Simulation summary

| Compound | Symmetry | System | Method | Remark | Result | observed |
|---|---|---|---|---|---|---|
| SnGe4Si | Pm, #6 | substitutional antimony impurity at the tin site (SbSn) (next to 3 Ge and 1 Si), substitution level 1/4 | HSE06 | - | near-Fermi-level density of states (DOS, window half-width ≈ 0.4 eV) 0.175 states/eV per atom | - |
| CaCu2GeS4 | I-42m, #121 | substitutional phosphorus impurity at the sulfur site (PS), substitution level 1/16 | r2SCAN | - | lattice parameter a 5.956 angstrom; unit cell dimension c 9.143 angstrom; average distance from the dopant site to its 3 nearest neighbors 2.241 angstrom; relative variation of the volume per atom -0.671 % | - |
| Pt-Ni-Al compound PtNiAl3 | P3m1, #156 | neutral vacant aluminum site (VAl) (site 6 of 9), 45-atom supercell, elemental reference states | rev-vdW-DF2 | doubtful: it includes the strain energy of another functional's geometry | defect formation enthalpy ΔHf 2.53 eV | - |
| Eu-Ir-Pt compound Eu2Ir3Pt | R-3m, #166 | - | PBEsol | - | mean atomic volume 18.1 Å3/atom | - |
| Ta2SnSe4 | Imm2 | (100) surface, 5.1 Å film | PBEsol | - | calculated bandgap 0.00 eV | - |
| uranium scandium sulfide (UScS3) | Cmcm, #63 | substitutional arsenic impurity at the sulfur site (AsS) (site 1 of 2), x_As = 16.7% | SOGGA | - | near-Fermi-level density of states (DOS, window half-width ≈ 0.4 eV) 1.257 states/eV per atom; spin polarization around the Fermi energy 81.66 %; total magnetic moment per cell 4.249 μ_B; maximum local spin moment 2.101 μ_B | - |
| Ti-Zr-Co compound Ti2ZrCo3 | P4/mmm, #123 | - | PBEsol | - | near-Fermi-level density of states (DOS, window half-width ≈ 0.4 eV) 0.933 states/eV per atom | - |
| CaCdPH | P63mc | neutral P vacancy, 32-atom cell, from the pure elements | r2SCAN+D3(BJ)-ATM | doubtful | defect formation enthalpy ΔHf 2.89 eV | - |
| In2Te | C2/m | (001) surface, 12.4 Å film | MACE-MPA-0 (machine-learned potential) | - | specific surface energy 0.01 J m⁻² | - |
| Gd2Ge2O7 | C2/m, #12 | - | HSEsol | - | calculated bandgap 5.51 eV | - |
| Zr2In3 | P4/m | - | HSE06 | - | mean atomic volume 22.1 Å3/atom | - |
| Mg-Pd compound Mg3Pd | P6_3cm, #185 | neutral vacant palladium site (VPd), 24-atom simulation cell | r2SCAN+D3(BJ)-ATM | - | near-Fermi-level density of states (DOS, window half-width ≈ 0.4 eV) 0.402 states/eV per atom | - |
| rhombohedral Po | - | (10-10) surface plane, 5.5-Å-thick slab | r2SCAN | doubtful: so small a gap may close between the k-points | calculated bandgap 0.04 eV | bulk Po (β, simple rhombohedral, R-3m): band gap 0 eV (metallic, no gap) |
| barium bismuth tantalum oxide (Ba2BiTaO6) | R-3, #148 | substitutional zirconium impurity at the tantalum site (ZrTa), substitution level 1/4 | PBEsol | doubtful | total magnetic moment per cell 0.403 μ_B; maximum local spin moment 0.023 μ_B | - |
| silver thallium chromium chloride (AgTl2CrCl6) | C2/m, #12 | (010) surface plane, 13.8-Å-thick slab | HSE06 | - | CBM depth below vacuum 4.71 eV | - |
| Sn2Ge3SeTe4 | R3m, #160 | - | PBEsol | - | lowest optical phonon frequency at Γ (imaginary shown as negative) 38.41 1/cm | - |